Calculated properties

At the DFT-LDA level, the TiAgIn(11-20) surface [P63/mmc] (9.3 Å slab) shows an average DOS within approximately ±0.2 eV of the Fermi level of 1.031 states/eV per atom. At the optB86b-vdW level, the (001) surface of TaRh [P2/m] (18.1 Å film) shows an average DOS within approximately ±0.2 eV of the Fermi level of 0.913 states/eV per atom. According to optB88-vdW, the Cr5Ir(110) surface [P4/mmm] (8.0 Å slab) (remark: doubtful) has an average DOS within approximately ±0.2 eV of the Fermi level of 1.140 states/eV per atom, a spin polarization near the Fermi level of 20.53 % and a maximum atom-resolved spin moment of 1.963 Bohr magnetons. According to hybrid DFT (HSE06), the Ti4Mo(100) surface [I4/m] (10.7 Å slab) has an average DOS within approximately ±0.2 eV of the Fermi level of 0.975 states/eV per atom. According to DFT (r2SCAN), the Pd3Ni2(010) surface [C2/c] (13.1 Å slab) has an average DOS within approximately ±0.2 eV of the Fermi level of 0.802 states/eV per atom, a spin polarization near the Fermi level of -59.01 % and a maximum atom-resolved spin moment of 1.154 Bohr magnetons. At the hybrid DFT (HSE06) level, the (11-20) surface of Mg3Hf2 [R-3m] (11.1 Å film) shows an average DOS within approximately ±0.2 eV of the Fermi level of 0.508 states/eV per atom. At the r²SCAN+rVV10 level, the Co5Ni(10-10) surface [P-62m] (11.1 Å slab) shows an average DOS within approximately ±0.2 eV of the Fermi level of 0.789 states/eV per atom, a spin polarization near the Fermi level of -62.53 % and a maximum atom-resolved spin moment of 2.119 Bohr magnetons. At the EV93 level, the YAgAl4Ge2(10-10) surface [R-3m] (6.1 Å slab) shows an average DOS within approximately ±0.2 eV of the Fermi level of 0.451 states/eV per atom. At the DFT (PBEsol) level, the Zr3Ir2RhGa3(10-10) surface [P-62m] (6.2 Å slab) shows an average DOS within approximately ±0.2 eV of the Fermi level of 1.023 states/eV per atom. According to DFT (PBEsol), SrCaAg2 [P4/mmm] has an average DOS within approximately ±0.2 eV of the Fermi level of 0.761 states/eV per atom, a ⟨vF⟩ of 4.876 10⁵ m/s, a Voigt–Reuss–Hill shear modulus of 18.14 GPa, a modulus of elasticity (Hill average) of 46.84 GPa, a single-crystal elastic constant C11 of 56.22 GPa and a single-crystal elastic constant C12 of 26.21 GPa. According to hybrid DFT (HSE06), the BaInTeO6(11-20) surface [P312] (5.5 Å slab) has an average DOS within approximately ±0.2 eV of the Fermi level of 0.568 states/eV per atom. According to SCAN+rVV10, the Ca2Y2Au3(10-11) surface [R-3m] (8.5 Å slab) has an average DOS within approximately ±0.2 eV of the Fermi level of 0.661 states/eV per atom.